Calculated properties

| Formula | Space group | Case | Functional | Remark | Result |
|---|---|---|---|---|---|
| SnK4O4 | P-1 | (101) facet, top layer K, then K and O, from the bulk band edges | r²SCAN | - | ionization energy 3.53 eV |
| clinoenstatite (MgSiO3) | P21/c | Li on the Mg site (Li_Mg), 4e (0.24, 0.01, 0.46) | r2SCAN with HSE06 band edges | further charges may be stable | unpaired electrons (charge 0) 1; unpaired electrons (charge -1) 0.00 |
| Sn2PdMgSr | P4/nmm | (100) facet, top layer Sn2PdMgSr, then Sn2PdMgSr | r²SCAN | - | tensile surface stress averaged over directions 0.6 N/m |
| wurtzite AlN | P63mc | O on N's site next to a vacancy of N | HSE | O_N–v_N(+4) may not be converged; shallow levels aren't counted | highest stable charge 4 e |
| K(H2SO4)(HSO4) | P21/c | (011) surface, ending in 2 O over H, from the bulk band edges | r²SCAN | - | electron affinity 1.40 eV |
| Y2Se3 | Fddd | Ca on the Y site (Ca_Y), 16g site at (0.12, 0.12, 0.38) | HSE | - | transition level above valence band (0/-1) 0.04 eV; transition level below conduction band (0/-1) 2.03 eV |
| monoclinic HfO2 | P21/c | Ag on Hf's site | DD-RSH-CAM | - | emission width at 300 K (electron capture at charge -2) 0.76 eV |
| NbAsSe5 | P21/m | - | r2SCAN+rVV10 | - | layer spacing in the crystal 8.28 Å; shortest contact between layers 3.27 Å |
| ordered InSb0.5P0.5 | I-42d | (101) facet, top layer half a plane of Sb, then In | r2SCAN+rVV10 | - | mean surface energy 0.79 J/m²; mean tensile surface stress averaged over directions 1.2 N/m |
| perovskite TmLaO3 | - | Ce on the La site (Ce_La) | r2SCAN with HSE06 band edges | 4f levels left out | transition level above valence band (+1/0) 2.88 eV; transition level below conduction band (+1/0) 3.57 eV; transition level above valence band (0/-1) 5.67 eV; transition level below conduction band (0/-1) 0.78 eV |
| bulk 2H-WSe2 | - | diffusion of interstitial Be, +2 charge state | HSE | - | migration barrier (within the (0 0 1) plane) 0.80 eV |
| ordered Mg0.25Hg0.75Se | P-43m | interstitial Se (Se_i) | r2SCAN+rVV10 with HSE06 band edges | further charges may be stable | zero phonon line (electron capture at charge +1) 0.46 eV; relaxation energy (electron capture at charge +1) 0.35 eV; mean phonon energy (electron capture at charge +1) 20 meV; lower bound on the Huang Rhys factor (electron capture at charge +1) 17.7; classical barrier to nonradiative capture (electron capture at charge +1) 0.01 eV |